Simulation summary

When Ar migration by the interstitial mechanism in TaN (P-6m2) (at rest Ar takes a site of N and pushes that atom out, at the highest saddle for diffusion in three dimensions, Ar next to 3 N and 4 Ta, host N displaced off the lattice sites) is calculated with DFT (r2SCAN), the shortest Ar-N interatomic distance is 2.01 Å, the shortest Ar-Ta interatomic distance is 2.13 Å, the Ar offset from the closest perfect-lattice N position (a vacancy) is 1.19 Å and the Ar jump distance is 1.87 Å.